Simulation summary

## Si at the Σ9 (114)[1-10] symmetric tilt boundary in body-centred cubic Mo, substituting for Mo, 2.37 solute atoms per nm²
r2SCAN results
shortest Si-Mo distance: 2.54 Å
Bader charge of the Si solute: -0.71 e
expansion normal to the boundary, relative to the clean one: -0.13 Å